Formula	Symmetry	System	Method	Remark	Result	lab value
single adatom of Ta at a step of type A (square microfacet) on Ru(0001)	-	-	transition-state theory on PBEsol	the same calculation in r2SCAN+rVV10 missed its lab check on barriers	single-path hop rate of a step-attached adatom along the step foot at 25 °C 0.00012 s⁻¹; single-path hop rate of a step-attached adatom along the step foot at 100 °C 0.23 s⁻¹; single-path hop rate of a step-attached adatom along the step foot at 250 °C 1300 s⁻¹; single-path hop rate of a step-attached adatom along the step foot at 400 °C 160000 s⁻¹	-
gaseous TeHCl	-	name: chlorohydridotellurium	ωB97M-V//ωB97X-D3(BJ)	-	contribution of tellurium 5p atomic orbitals to the molecular orbital that loses an electron on vertical ionization 86 %; contribution of chlorine 3p atomic orbitals to the molecular orbital that loses an electron on vertical ionization 14 %; root-mean-square radius of the orbital emptied on vertical ionisation 1.7 Å	-
BPSG oxide with atomic ratios B/Si = 3/14 and P/Si = 2/14 (simulation cell Si28B6P4O75)	-	reaction B-O + HCl → B-Cl + H-O of one molecule with one B-O bond, at one 1.38 Å bond picked as typical, with the attacked B bonded to 3 O, and the leaving O to 1 B and 1 P at an angle of 142° to the bond	PBE0-D3(BJ) on r2SCAN+rVV10 geometries	the glass is a bond-switching model	computed supercell bandgap at the Γ point prior to insertion of the molecule 7.81 eV; computed Γ–Γ gap of the periodic cell at the reactant-complex geometry 7.81 eV; computed electronic gap of the cell at k = 0 in the transition state (TS) 7.41 eV; computed Γ-point electronic gap of the cell in the reaction's final state 7.70 eV	-
otherwise clean Si0.5Ge0.5(001)-2×1, strained to the lattice of Si (−2.0%)	-	reaction Cl* + H* → HCl(g) (recombinative desorption) at neighbouring atoms of two dimers in one row (Ge-Cl and Ge-H), 2.36 nm² cell	transition-state theory on rev-vdW-DF2//r2SCAN+rVV10	r2SCAN+rVV10 missed its lab check on barriers; one random arrangement of the alloy; the products lie above the transition state; the saddle may be that of another motion	common logarithm of the reaction rate constant over the barrier (s⁻¹) at T = 400 °C 5.7; common logarithm of the reaction rate constant over the barrier (s⁻¹) at T = 600 °C 7.7; common logarithm of the reaction rate constant over the barrier (s⁻¹) at T = 800 °C 9.0; common logarithm of the reaction rate constant over the barrier (s⁻¹) at T = 1000 °C 9.8	-
the reaction RhCl2* + H* → RhCl* + HCl* on Si-terminated MnP-type RhSi(011) (axes b < a < c)	-	-	harmonic transition-state theory on optB88-vdW//rev-vdW-DF2	the same calculation in rev-vdW-DF2 missed its lab check on barriers; no saddle was found on the path	lg(k_f/s⁻¹) at 200 °C, site-normalised, unit coverages 4.9; lg(k_f/s⁻¹) at 300 °C, site-normalised, unit coverages 6.7; lg(k_f/s⁻¹) at 400 °C, site-normalised, unit coverages 7.9; log₁₀(k_−1/s⁻¹), reverse step, per site with θ = 1 for each reacting adsorbate, T = 300 °C 13.0	-
gaseous Zn(Me-amd)	-	name: (N,N'-dimethylacetamidinato)zinc	binary-encounter-Bethe (BEB) theory on Hartree-Fock orbitals with an ωB97M-V threshold	not checked against measurements	peak value of the total electron ionisation cross-section Q_ion 17.0 Å²; peak position of the electron-impact ionization cross section 78 eV	-
aqueous [Al(H2P2O7)(H2O)5]⁺ ion	-	octahedral, singlet, ligand bound by 1 phosphoryl O, protonated at phosphoryl O ×2; ligand, in any protonation state: pyrophosphate	B3LYP-D4/C-PCM with no outer waters	-	highest harmonic frequency 3807 cm^-1	-
surface-bound NH3 on the (211) facet of iridium	-	1.09 nm² cell	r2SCAN+rVV10//rev-vdW-DF2	at best metastable in rev-vdW-DF2	ΔE_ads per adsorbate (mean, 9.1 nm^-2, negative = exothermic) -0.73 eV	-
Bi–Bi pair (neutral atoms, isolated)	-	lowest electronic state found, head-on collision, by centre-of-mass energy	scalar-relativistic r2SCAN	not checked against measurements	closest-approach distance at 300 eV 1.100 Å; closest-approach distance at 1000 eV 0.835 Å; closest-approach distance at 3000 eV 0.620 Å	-
splitting of CC(O)CHC(CF2)O* into co-products CHC(CF2)O* and CCO* on the (111) face of copper	-	-	harmonic transition-state theory on rev-vdW-DF2	this method missed its lab check on barriers; a lower path, on which other bonds change too, may exist	log10 of the forward rate constant in s⁻¹ at 200 °C 5.4; log10 of the forward rate constant in s⁻¹ at 300 °C 6.8; log10 of the forward rate constant in s⁻¹ at 400 °C 7.9; log₁₀(k_−1/s⁻¹), reverse step, per site with θ = 1 for each reacting adsorbate, T = 300 °C 3.5	-
amorphous HfO2 with 6.7 OH per nm²	-	HfCl4 adsorbed on a full inhibitor layer of 2,2,6,6-tetramethyl-3,5-heptanedione (enol) (bound by Hthd + OH* → C11H19O2* + H2O; 1.7 per nm²), 1.19 nm² cell	rev-vdW-DF2//r2SCAN+rVV10	not checked against measurements; one patch of a glass that a learned potential made	molecular adsorption energy (negative if bound) -0.35 eV	-
amorphous In-Ga-Zn oxide (In:Ga:Zn = 2:2:1)	-	O atom (bonded to 2 In, 1 Ga and 1 Zn; 3.89 Å from the defect) at interstitial H (charge -1; as H on metal; nearest metals Zn at 1.6 Å, In at 1.9 Å, In at 3.0 Å, Zn at 3.3 Å and Zn at 3.3 Å)	LAK on r2SCAN geometries	such values missed their lab check; a learned potential made the glass; usually not the lowest form at this charge; includes a lasting rearrangement of the glass	¹⁷O C_Q 2.49 MHz	-
amorphous Ta2O5 with 4.7 OH/nm²	-	full inhibitor layer of butanethiol (bound by BuSH + OH* → C4H9S* + H2O), 1.27 nm² cell, 3.1 molecules per nm²	r2SCAN+rVV10	one patch of a glass that a learned potential made; the full layer is unfavourable at 200 °C and 100 Pa; the slab has a lower form	diameter of the largest hole left once the weakest-bound molecule is removed 3.6 Å; surface coverage θ from the molecules' van der Waals radii 0.87; largest pinhole diameter 2.2 Å; average layer height above the surface, taken at the molecules' uppermost atoms 3.6 Å	-
surface reaction CH3C(O)CC(CH3)O* + O* ⟶ CH3C(O)CC(CH2)O* + OH* on the Mo(110) slab	-	-	optB88-vdW//rev-vdW-DF2	the same calculation in rev-vdW-DF2 missed its lab check	reaction barrier referenced to the separately adsorbed reactants 1.43 eV	-
overlayer of Al2O3 on (001)-oriented GaAs terminated by gallium atoms	-	mean line of the regular As atoms inside the GaAs in a stack	PBEsol ΔSCF on HSE06 geometries	one small model of the interface	As 3d core-level shift vs. AsH3 gas (solid BE from the GaAs VBM, gas BE from the vacuum level) -7.91 eV	-
reaction Cu(acac)2* → Cu(CH3C(O)CHC(CH2)O)(acac)* + H* on Al-terminated θ-CuAl2(001)	-	acac: acetylacetonate	harmonic transition-state theory on optB88-vdW//rev-vdW-DF2	the same calculation in rev-vdW-DF2 missed its lab check on barriers; the surface itself rearranges; a bond is so stretched that an adsorbate may be little more than its pieces; it probably has a faster way to split	log₁₀(k_−1/s⁻¹), reverse step, per site with θ = 1 for each reacting adsorbate, T = 300 °C -0.7	-
Si-substituted Pca2₁ HfO2, 6.25% of cation sites	-	(111) film at +2% biaxial strain, one quasi-random Hf30Si2O64 cell	r2SCAN+rVV10	the polar phase is strongly distorted	mean BEC of Si 4.33 e; mean BEC of Hf 5.19 e; mean BEC of O -2.57 e	-
(0001)-oriented β-Si3N4 with 6.0 NH2 and 6.0 NH surface species per nm²	-	band of the rock of CH3 bonded to N (the 2nd highest in wavenumber of 4 such; one mode per cell) at the reacting site after the step N-H* + SiMe3(NMe2) → N-SiMe2(NMe2)* + CH4, 1.5 nm² cell	rev-vdW-DF2	such values missed their lab check in r2SCAN+rVV10; the product may have lower forms	harm. freq. 1130 cm^-1	-
Nb-doped 180° (100) domain wall (Nb on the Hf site) in the polar orthorhombic Pca2_1 phase of HfO2	-	with the tetragonal pattern kept and the polar layers in register, charge +1, defect at (0, 0, 0) of the non-polar parent's cell, one defect per 51 Å² of wall, wall moving with oxygen staying in its cation tetrahedron	PBEsol on r2SCAN+rVV10 geometries	not checked against measurements; the fixed cell favours places midway through a step; depends on the cell's width; uncorrected for its images' field, which can attract the wall	energy barrier for the domain wall to step through the defect in the easier direction 0.512 eV; E_b (wall step through the defect, harder direction) 0.514 eV; overall energy barrier for the domain wall to pass the defect, easier direction 0.512 eV; overall DW propagation barrier across the defect site (harder direction) 0.514 eV	-
molybdenum disilicide	I4/mmm	(111) surface plane, C11b structure, 16.3 Å slab, relaxed in the 1×1 cell, cut between atomic planes 0.37 Å apart, with Si outermost on both sides	DFT (r2SCAN)	-	vacuum work function 4.46 eV	MoSi2 (I4/mmm): work function = 4.5 eV (approximate mid-value of reported values)
a-InGaZnO (In:Ga:Zn = 3:1:2)	-	In atom (bonded to 6 O; 2.62 Å from the defect) at interstitial H (charge -1; as H on metal; nearest metals Zn at 1.7 Å, Ga at 1.8 Å, In at 2.6 Å, Ga at 3.2 Å and Zn at 3.2 Å)	DFT (r2SCAN)	such values missed their lab check, which had only other elements; a learned potential made the glass; usually not the lowest form at this charge	¹¹⁵In nuclear quadrupole coupling constant (C_Q) -196 MHz; electric field gradient asymmetry parameter 0.21	-
methylated amorphous SiO2 with 2.8 × 10¹⁴ Si-CH3/cm² and 1.4 × 10¹⁴ OH/cm² (SiOCH model)	-	reaction O-H* + MoCp2H2 → O-MoH2(C5H5)* + CpH (MoCp2H2 = bis(cyclopentadienyl)dihydridomolybdenum), 1.45 nm² cell, gas at 10 Pa	transition-state theory on rev-vdW-DF2//r2SCAN+rVV10	not checked against measurements; one patch of a glass that a learned potential made; the slab may have a lower form	Arrhenius activation energy for desorption of the gaseous product at 250 °C 1.25 eV; base-10 logarithm of the product desorption rate constant in s⁻¹ at 250 °C 7.1	-
the aqueous oxidation of the Si-H bond of SiH(SiH3)2-H (a cluster model of silicon) by HO2⁻	-	3 further explicit waters, etchant at 1 mol/L, multistep oxidation	LC-ωPBE-D3(BJ)/SMD//B3LYP-D4	this method missed its lab check; the change with temperature is unreliable	log₁₀(k_TST/s⁻¹) per bond (80 °C, [etchant] = 1 M) -4.4	-
tantalum (110) surface with a quarter of its top-layer atoms replaced by palladium	-	-	DFT (PBEsol)	the added element's arrangement is assumed	vacuum work function 4.51 eV	-
F_i in amorphous InGaZnO4	-	at a site where it rests at charge -1 as a fluoride ion, with F bonded to In at 2.21 Å, In at 2.32 Å, Fermi level at the conduction band minimum, against ½F2	DFT (r2SCAN)	a learned potential made the glass; not checked against measurements; one site in one model	formation energy at charge -1 -3.03 eV	-
formation of [Bi(C3H4N2)(H2O)7]³⁺ from [Bi(H2O)8]³⁺ and C3H4N2 in water with loss of H2O	-	ligand, in any protonation state: imidazole	ωB97M-V/SMD//B3LYP-D4 with 12 explicit outer waters	this method missed its lab check; the method's mean absolute error on like measurements is 1.8 log units	log stability constant (log₁₀ K) at 25 °C 3.3; standard Gibbs free energy of reaction at 25 °C -19.0 kJ mol⁻¹	-
Ar–Ar pair (neutral atoms, isolated)	-	lowest electronic state found, spin-unrestricted	scalar-relativistic r2SCAN	-	S² expectation value at an internuclear distance of 2.8 Å 0.00; S² expectation value at an internuclear distance of 3 Å 0.00; S² expectation value at an internuclear distance of 3.25 Å 0.00	-
NiSi(010) (clean surface, Pnma indexing, b = shortest axis)	-	Cl atom (bonded to Hf, and to Ni of the surface; one of 2 alike) of intact adsorbed HfCl4, coverage 0.89 per nm²	RPBE ΔSCF on r2SCAN+rVV10 geometries	not checked against measurements; the thin slab distorts; the surface is metastable, as it has a lower form	Cl 2p3/2 core-electron binding energy shift (ΔCEBE) relative to Cl bound to Hf in an isolated HfCl4 molecule once the adsorbate-free substrate's work function is added -2.51 eV	-
gas-phase dissociation Te(OEt)2 → Te(OEt) + OEt	-	-	CCSD(T)//ωB97X-D3(BJ)	not checked against measurements; a structure keeps a stray imaginary mode	bond strength (BDE, 0 K) 2.48 eV	-
amorphous TiO2 with 4.1 OH/nm²	-	MoCl5 adsorbed on a full inhibitor layer of (dimethylamino)trimethylsilane (bound by SiMe3(NMe2) + H* → SiC3H9* + C2H7N; 3.4 per nm²), 1.46 nm² cell	HSE06-D3(BJ)//r2SCAN+rVV10	not checked against measurements; one patch of a glass that a learned potential made	molecular adsorption energy (negative if bound) -0.66 eV	-
WCl6 adsorbed on bare RuAl(110)	-	coverage 1.00 per nm², intact	r2SCAN+rVV10	at best metastable, as a reacted form is lower in r2SCAN+rVV10	E_def(surface) 0.16 eV; adsorbate preparation energy 0.42 eV; adsorbate-surface interaction energy relative to the deformed fragments -3.57 eV; change in nonlocal dispersion energy on adsorption -0.64 eV	-
bare α-Al2O3(0001)	-	S atom (bonded to 2 H, and to Al of the surface; donating an H bond to O) of intact adsorbed H2S, coverage 0.73 per nm²	r2SCAN+rVV10	at best metastable, as a reacted form is lower	minimum S–H bond length 1.35 Å; d_max(S–H) 1.37 Å; length of the S-Al bond to the substrate 2.43 Å; r(H···O) as hydrogen-bond donor 2.04 Å; vertical distance above the highest heavy atom of the adsorbate-free surface 2.5 Å	-